Within optB88-vdW//r2SCAN+rVV10, an inhibitor layer of butanoic acid (bound by nPrCOOH → C4H7O* + O* + ½ H2) on clean W(110) surface (slab cell with a surface area of 1.48 nm²) (remark: r2SCAN+rVV10 missed its lab check on layers' densities and losses; the first product reacted further) is found to have a reaction energy per added molecule (from 4 to 4.7 per nm²) of -1.81 eV. Within HSE06-D3(BJ)//r2SCAN+rVV10, an inhibitor layer of (dimethylamino)dimethyl(3,3,3-trifluoropropyl)silane (bound by SiMe2(C2H4CF3)(NMe2) + H* → SiC5H10F3* + C2H7N) on amorphous SiO₂ with 4.1 OH/nm² (slab cell with a surface area of 1.45 nm²) (remark: r2SCAN+rVV10 missed its lab check on layers' densities and losses; one patch of a glass that a learned potential made; the slab has a lower form) is found to have a reaction energy per added molecule (from 0 to 0.7 per nm²) of -1.28 eV, a reaction energy per added molecule (from 0.7 to 1.4 per nm²) of -1.12 eV, a reaction energy per added molecule (from 1.4 to 2.1 per nm²) of -1.10 eV and a reaction energy per added molecule (from 2.1 to 2.8 per nm²) of -0.58 eV. An ordered monolayer of the amine C4H11N (R-NH2 → RNH2*, R = butyl) on pristine (001) facet of monoclinic-phase HfO₂ was studied in optB88-vdW on rev-vdW-DF2 geometries (remark: not checked against measurements; a small difference, which magnifies errors; at one density or more, includes a rearrangement of the surface), where its reaction energy per added molecule (on going from 2.53 to 3.79 per nm², negative if favourable) equals -1.6 eV. Within r2SCAN+rVV10 on rev-vdW-DF2 geometries, an ordered monolayer of the phosphonic acid C11H25O3P (R-PO(OH)2 → RPO3H* + ½ H2, R = undecyl) on bare TiN(100) (remark: not checked against measurements; a small difference, which magnifies errors) is found to have a reaction energy per added molecule (on going from 3.20 to 3.74 per nm², negative if favourable) of -4.5 eV and a reaction energy per added molecule (on going from 3.74 to 4.48 per nm², negative if favourable) of -4.6 eV. An ordered monolayer of the thiol C11H24OS (R-SH → RS* + ½ H2, R = 11-hydroxyundecyl) on bare Mo(110) surface was studied in r2SCAN+rVV10 on rev-vdW-DF2 geometries (remark: not checked against measurements; a small difference, which magnifies errors), where its reaction energy per added molecule (on going from 3.58 to 4.09 per nm², negative if favourable) equals -3.0 eV and its reaction energy per added molecule (on going from 4.09 to 4.77 per nm², negative if favourable) equals -3.5 eV. Within rev-vdW-DF2, an ordered monolayer of the thiol C11H24S (R-SH → RS* + H*, R = undecyl, H* on a surface anion) on bare (111)-oriented Cu₂O surface (remark: not checked against measurements; a non-stoichiometric surface may be more stable; a small difference, which magnifies errors; at one density or more, the molecules pull a cation off the surface, and may etch it; at one density or more, includes a rearrangement of the surface) is found to have a reaction energy per added molecule (on going from 3.23 to 4.84 per nm², negative if favourable) of -2.5 eV. Within BEEF-vdW on rev-vdW-DF2 geometries, an ordered monolayer of the amine C6H7N (R-NH2 → RNH2*, R = phenyl) on bare Ru(0001) surface (remark: not checked against measurements; a small difference, which magnifies errors; at one density or more, not every molecule is bonded to the surface) is found to have a reaction energy per added molecule (on going from 3.97 to 4.54 per nm², negative if favourable) of -0.3 eV. An ordered monolayer of the sulfonic acid C6H6O3S (R-SO3H → RSO3* + H*, R = phenyl, H* on a surface anion) on pristine (001) facet of monoclinic-phase WO₃ was studied in r2SCAN+rVV10 on rev-vdW-DF2 geometries (remark: not checked against measurements; a small difference, which magnifies errors; at one density or more, protons moved, so the layer isn't quite the equation's product), where its reaction energy per added molecule (on going from 1.84 to 3.69 per nm², negative if favourable) equals -1.8 eV. An ordered monolayer of the thiol C12H26S (R-SH → RS* + H*, R = dodecyl, H* on a surface anion) on bare rutile SnO2(110) was studied in r2SCAN+rVV10 on rev-vdW-DF2 geometries (remark: not checked against measurements; sensitive to the slab's thickness; a small difference, which magnifies errors), where its reaction energy per added molecule (on going from 2.33 to 3.11 per nm², negative if favourable) equals -2.4 eV. An inhibitor layer of butyl(dimethylamino)dimethylsilane (bound by SiMe2(nBu)(NMe2) → SiC8H20N* + ½ H2) on bare Cu(111) (1.48 nm² cell) was studied in rev-vdW-DF2//r2SCAN+rVV10 (remark: r2SCAN+rVV10 missed its lab check on layers' densities and losses), where its reaction energy per added molecule (from 0 to 0.7 per nm²) equals -0.22 eV, its reaction energy per added molecule (from 0.7 to 1.3 per nm²) equals -0.31 eV and its reaction energy per added molecule (from 1.3 to 2 per nm²) equals 0.43 eV. An inhibitor layer of (dimethylamino)trimethylsilane (bound by SiMe3(NMe2) + H* → SiC3H9* + C2H7N) on amorphous Ta2O5 with 4.7 OH per nm² (1.27 nm² cell) was studied in rev-vdW-DF2//r2SCAN+rVV10 (remark: r2SCAN+rVV10 missed its lab check on layers' densities and losses; one patch of a glass that a learned potential made; the slab has a lower form), where its reaction energy per added molecule (from 0 to 0.8 per nm²) equals -1.10 eV, its reaction energy per added molecule (from 0.8 to 1.6 per nm²) equals -1.02 eV, its reaction energy per added molecule (from 1.6 to 2.4 per nm²) equals -1.00 eV, its reaction energy per added molecule (from 2.4 to 3.1 per nm²) equals -1.03 eV, its reaction energy per added molecule (from 3.1 to 3.9 per nm²) equals -0.38 eV and its reaction energy per added molecule (from 3.9 to 4.7 per nm²) equals 1.90 eV. Within optB88-vdW on rev-vdW-DF2 geometries, an ordered monolayer of the phosphonic acid C12H24F3O3P (R-PO(OH)2 → RPO3H* + H*, R = 12,12,12-trifluorododecyl, H* on a surface anion) on bare α-Al2O3(0001) (remark: not checked against measurements; a small difference, which magnifies errors; at one density or more, includes a rearrangement of the surface; at one density or more, protons moved, so the layer isn't quite the equation's product) is found to have a reaction energy per added molecule (on going from 3.41 to 3.83 per nm², negative if favourable) of -3.6 eV.